Simulation summary

r2SCAN+rVV10 run on triclinic C14H16N2O8Zn (space group P-1) finished: layer thickness between outermost atomic planes = 5.35 Å, bulk layer spacing d = 5.11 Å, d_min (interlayer, atom to atom) = 1.74 Å
r2SCAN+rVV10 run on rhombohedral InGeTe3 (space group R-3) finished: layer thickness between outermost atomic planes = 3.80 Å, single-layer strain on separation from the parent crystal = 0.0 %, bulk layer spacing d = 7.20 Å, d_min (interlayer, atom to atom) = 4.12 Å
r2SCAN+rVV10 run on rhombohedral GeSe (space group R-3m) finished: layer thickness between outermost atomic planes = 1.43 Å, single-layer strain on separation from the parent crystal = -4.0 %, bulk layer spacing d = 3.88 Å, d_min (interlayer, atom to atom) = 2.90 Å
r2SCAN+U+rVV10 run on LiNiCl4 (space group P-1) finished: layer thickness between outermost atomic planes = 2.67 Å, bulk layer spacing d = 5.59 Å, d_min (interlayer, atom to atom) = 3.40 Å
r2SCAN+rVV10 run on trigonal La3C2 (space group P-3m1) finished: layer thickness between outermost atomic planes = 6.03 Å, single-layer strain on separation from the parent crystal = -0.4 %, bulk layer spacing d = 10.13 Å, d_min (interlayer, atom to atom) = 4.67 Å
r2SCAN+rVV10 run on monoclinic ordered PdTe1.6Se0.4 (space group Cm) finished: layer thickness between outermost atomic planes = 3.15 Å, bulk layer spacing d = 5.11 Å, d_min (interlayer, atom to atom) = 3.27 Å
r2SCAN+U+rVV10 run on triclinic CoSb2O3Br2 (space group P-1) finished: layer thickness between outermost atomic planes = 5.91 Å, bulk layer spacing d = 7.74 Å, d_min (interlayer, atom to atom) = 3.75 Å
r2SCAN+rVV10 run on monoclinic C10H8Er2N4O14S (space group C2/c) finished: layer thickness between outermost atomic planes = 10.92 Å, bulk layer spacing d = 9.89 Å, d_min (interlayer, atom to atom) = 1.65 Å
r2SCAN+rVV10 run on monoclinic C6H6NNaO3S (space group P2_1/c) finished: layer thickness between outermost atomic planes = 13.40 Å, bulk layer spacing d = 13.66 Å, d_min (interlayer, atom to atom) = 2.34 Å
r2SCAN+rVV10 run on monoclinic Fe2Nb5VSe20 (space group Pm) finished: layer thickness between outermost atomic planes = 7.72 Å, bulk layer spacing d = 8.31 Å, d_min (interlayer, atom to atom) = 3.13 Å
r2SCAN+rVV10 run on monoclinic Al2Si2O5(OH)4 (space group Cc) finished: layer thickness between outermost atomic planes = 5.26 Å, bulk layer spacing d = 7.06 Å, d_min (interlayer, atom to atom) = 1.95 Å
r2SCAN+rVV10 run on monoclinic NaSbBr4 (space group C2/c) finished: layer thickness between outermost atomic planes = 6.12 Å, bulk layer spacing d = 7.85 Å, d_min (interlayer, atom to atom) = 3.86 Å
r2SCAN+rVV10 run on tetragonal Sr2GaO3Br (space group P4/nmm) finished: layer thickness between outermost atomic planes = 12.81 Å, single-layer strain on separation from the parent crystal = -0.2 %, bulk layer spacing d = 15.37 Å, d_min (interlayer, atom to atom) = 3.82 Å
r2SCAN+rVV10 run on trigonal Ge2Te3 (space group P-31m) finished: layer thickness between outermost atomic planes = 3.78 Å, single-layer strain on separation from the parent crystal = -0.3 %, bulk layer spacing d = 7.08 Å, d_min (interlayer, atom to atom) = 3.83 Å
r2SCAN+rVV10 run on triclinic VTeSe4 (space group P-1) finished: layer thickness between outermost atomic planes = 3.77 Å, bulk layer spacing d = 5.48 Å, d_min (interlayer, atom to atom) = 3.39 Å
r2SCAN+rVV10 run on monoclinic NiCrTe4 (space group P2/m) finished: layer thickness between outermost atomic planes = 3.18 Å, bulk layer spacing d = 5.65 Å, d_min (interlayer, atom to atom) = 3.47 Å
r2SCAN+rVV10 run on orthorhombic ordered ScSI0.5Br0.5 (space group Pmm2) finished: layer thickness between outermost atomic planes = 6.05 Å, bulk layer spacing d = 8.45 Å, d_min (interlayer, atom to atom) = 4.01 Å
r2SCAN+rVV10 run on orthorhombic Y(NH3)(BH4)3 (space group Cmc2_1) finished: layer thickness between outermost atomic planes = 6.46 Å, bulk layer spacing d = 5.78 Å, d_min (interlayer, atom to atom) = 2.09 Å
r2SCAN+rVV10 run on Ce2OSBr2 (space group Pmc21) finished: layer thickness between outermost atomic planes = 8.64 Å, bulk layer spacing d = 10.58 Å, d_min (interlayer, atom to atom) = 3.84 Å
r2SCAN+rVV10 run on ZrCl (space group P-3m1) finished: layer thickness between outermost atomic planes = 6.10 Å, single-layer strain on separation from the parent crystal = 0.0 %, bulk layer spacing d = 9.19 Å, d_min (interlayer, atom to atom) = 3.64 Å
r2SCAN+rVV10 run on rhombohedral Ca2LaN2 (space group R-3m) finished: layer thickness between outermost atomic planes = 5.54 Å, single-layer strain on separation from the parent crystal = 0.0 %, bulk layer spacing d = 9.48 Å, d_min (interlayer, atom to atom) = 4.46 Å
r2SCAN+rVV10 run on trigonal Pd3V2S8 (space group P-3m1) finished: layer thickness between outermost atomic planes = 8.09 Å, single-layer strain on separation from the parent crystal = -2.2 %, bulk layer spacing d = 6.35 Å, d_min (interlayer, atom to atom) = 3.13 Å
r2SCAN+rVV10 run on rhombohedral MoSeS (space group R3m) finished: layer thickness between outermost atomic planes = 3.21 Å, single-layer strain on separation from the parent crystal = 0.0 %, bulk layer spacing d = 6.36 Å, d_min (interlayer, atom to atom) = 3.66 Å
r2SCAN+rVV10 run on orthorhombic CH3N5OZn (space group Pbcm) finished: layer thickness between outermost atomic planes = 7.11 Å, bulk layer spacing d = 6.25 Å, d_min (interlayer, atom to atom) = 2.13 Å